r2SCAN gives LiAgAlBS$_{4}$ (I$\bar{4}$) a density of 3.27 g/cm3, an energy above the lowest-energy combination of other phases of 19 meV/atom and a cohesive energy of the solid of 4.16 eV atom⁻¹.

r2SCAN predicts that CoPdPt (P$\bar{3}$m1) has a density of 14.26 g/cm3, an energy above the lowest-energy combination of other phases of 59 meV/atom, a cohesive energy of the solid of 4.88 eV atom⁻¹ and a total DOS at the Fermi energy of 0.85 per eV per atom.

r2SCAN+U gives 12R-Cs$_{2}$NaCrF$_{6}$ a density of 4.45 g/cm3 and an energy above the lowest-energy combination of other phases of -41 meV/atom.

r2SCAN+rVV10 predicts that MgSc$_{2}$HfTe$_{6}$ (P$\bar{3}$1c) has a density of 5.94 g/cm3, an energy above the lowest-energy combination of other phases of 9 meV/atom and a cohesive energy of the solid of 4.41 eV atom⁻¹.

optB86b-vdW gives BiO(NO$_{3}$) (Ibca) a density of 6.31 g/cm3 and an energy above the lowest-energy combination of other phases of -33 meV/atom. In experiments on BiO(NO3) (phase not stated), the density is 4.93 g/cm³ (298 K).

r2SCAN+rVV10 gives Ac$_{2}$C$_{2}$N (I4$_{1}$/amd) a density of 8.27 g/cm3, a cohesive energy of the solid of 6.23 eV atom⁻¹ and a total DOS at the Fermi energy of 0.243 per eV per atom.

r2SCAN gives cubic Li$_{2}$S a density of 1.66 g/cm3, an energy above the lowest-energy combination of other phases of -789 meV/atom and a cohesive energy of the solid of 3.55 eV atom⁻¹. Measurements on it find a density of 1.66 g/cm³ (given as specific gravity) and a cohesive energy of 247.9 kcal/mol (experimental atomization energy per formula unit).

r2SCAN gives In$_{2}$Hf$_{4}$N$_{3}$ (P$\bar{3}$m1) a density of 11.87 g/cm3, a cohesive energy of the solid of 6.26 eV atom⁻¹ and a total DOS at the Fermi energy of 0.277 per eV per atom.

PBEsol gives Zr$_{2}$Ta$_{3}$C$_{4}$Bi$_{2}$ (P$\bar{3}$m1) a density of 11.59 g/cm3, an energy above the lowest-energy combination of other phases of 40 meV/atom and a total DOS at the Fermi energy of 0.33 per eV per atom.

optB86b-vdW gives YCu$_{2}$ScO$_{4}$ (R$\bar{3}$m) a density of 4.79 g/cm3 and an energy above the lowest-energy combination of other phases of 47 meV/atom.

r2SCAN predicts that Ta$_{3}$MoNi$_{2}$ (Fmm2) has a density of 13.89 g/cm3, an energy above the lowest-energy combination of other phases of 76 meV/atom, a cohesive energy of the solid of 6.65 eV atom⁻¹ and a total DOS at the Fermi energy of 0.77 per eV per atom.

r2SCAN+rVV10 gives Zn$_{2}$GeSiAs$_{4}$ (I$\bar{4}$2m) a density of 5.07 g/cm3, an energy above the lowest-energy combination of other phases of 34 meV/atom and a cohesive energy of the solid of 3.27 eV atom⁻¹.